DFT results

rhombohedral Ti3S [R-3c] / DFT (r2SCAN) / density of states within about 0.2 eV of the Fermi level 0.925 states/eV per atom
Cu3Au-type Ir3Ti / DFT (r2SCAN) / density of states within about 0.2 eV of the Fermi level 0.648 states/eV per atom / mean Fermi velocity 4.910 10⁵ m/s / Drude plasma energy (mean over directions) 5.996 eV / resistivity times mean free path, ρλ (mean over directions) 7.941 10⁻¹⁶ Ω m²
trigonal WRbCsF6 [P3m1] / r²SCAN+rVV10 / density of states within about 0.2 eV of the Fermi level 1.556 states/eV per atom
cubic MgSc3O [Pm-3m], keeping the Sc3ZnO lattice / DFT (PBEsol) / density of states within about 0.2 eV of the Fermi level 0.563 states/eV per atom / Drude plasma energy (mean over directions) 3.075 eV / resistivity times mean free path, ρλ (mean over directions) 19.08 10⁻¹⁶ Ω m²
tetragonal NbZrSc2Ge2 [P-4m2] / LAK / density of states within about 0.2 eV of the Fermi level 0.657 states/eV per atom
orthorhombic NiFrH [Cmcm] / optB88-vdW / density of states within about 0.2 eV of the Fermi level 0.478 states/eV per atom
orthorhombic Mo4W3Ta [Pmmm] / HISS (remark: doubtful) / density of states within about 0.2 eV of the Fermi level 0.383 states/eV per atom
HfOsCoGa [F-43m], on the lattice of HfFeCoGa / revTPSS / density of states within about 0.2 eV of the Fermi level 0.172 states/eV per atom / mean Fermi velocity 2.589 10⁵ m/s / largest spin moment on one atom 0.000 μB
tetragonal Pt4Cu [I4/m], +1.6% biaxial strain parallel to (001), zero out-of-plane strain / hybrid DFT (HSE06) / density of states within about 0.2 eV of the Fermi level 0.631 states/eV per atom / energy relative to the unstrained cell 10.76 meV/atom / mean in-plane stress, positive in tension 7.111 GPa
RhCu8 [I4/mmm] / BEEF-vdW / density of states within about 0.2 eV of the Fermi level 0.432 states/eV per atom
tetragonal TiYSe [P4/nmm] / TM / density of states within about 0.2 eV of the Fermi level 0.622 states/eV per atom / spin polarisation near the Fermi level -60.32 % / largest spin moment on one atom 0.510 μB
VW2C2N [Amm2] / hybrid DFT (HSE06) / density of states within about 0.2 eV of the Fermi level 0.069 states/eV per atom
rhombohedral CdIr2Ba [R-3m] / rMS-RPBEl / density of states within about 0.2 eV of the Fermi level 0.747 states/eV per atom
CaLa2Ir [R3m], at 2 GPa / SOGGA / density of states within about 0.2 eV of the Fermi level 1.076 states/eV per atom / mean Fermi velocity 2.865 10⁵ m/s
hexagonal In3Ni2Sr [P6/mmm] / LAK / density of states within about 0.2 eV of the Fermi level 0.696 states/eV per atom
L12 MgPt3 / DFT (r2SCAN) / density of states within about 0.2 eV of the Fermi level 0.853 states/eV per atom / mean Fermi velocity 4.641 10⁵ m/s
cubic AlAg7 [Fm-3m] / AM05 / density of states within about 0.2 eV of the Fermi level 0.227 states/eV per atom
cubic ZnCuNiZr [F-43m] / r²SCAN+rVV10 / density of states within about 0.2 eV of the Fermi level 0.735 states/eV per atom / mean Fermi velocity 3.647 10⁵ m/s
orthorhombic VNbN2 [Imm2] / vdW-DF-cx / density of states within about 0.2 eV of the Fermi level 0.154 states/eV per atom / mean Fermi velocity 2.661 10⁵ m/s
orthorhombic ScZrLa2Ge2 [Immm], at a pressure of 8 GPa / BEEF-vdW / density of states within about 0.2 eV of the Fermi level 1.247 states/eV per atom
tetragonal GaCaN [P4/mmm] / DFT (r2SCAN) / density of states within about 0.2 eV of the Fermi level 0.283 states/eV per atom / mean Fermi velocity 7.141 10⁵ m/s / Drude plasma energy (mean over directions) 5.008 eV / Drude plasma energy (in the basal plane) 4.551 eV / Drude plasma energy (along c) 5.815 eV / resistivity times mean free path, ρλ (mean over directions) 15.45 10⁻¹⁶ Ω m²
tetragonal AgRhSr2 [P4/mmm] / hybrid DFT (HSE06) (remark: doubtful) / density of states within about 0.2 eV of the Fermi level 0.195 states/eV per atom
tetragonal Ni2Ta2Y [I4/mmm] / optB86b-vdW / density of states within about 0.2 eV of the Fermi level 1.384 states/eV per atom
orthorhombic Ni3S [Cmcm] / DFT-LDA / density of states within about 0.2 eV of the Fermi level 0.920 states/eV per atom